Calculated properties

compound	symmetry	theory	cell volume per atom [Å³ per atom]
trigonal Hg4SSe2Te	P3m1, no. 156	DFT-PBE	31.6
monoclinic YScTa2O8	Cm, no. 8	SevenNet-0 (machine-learned potential)	13.4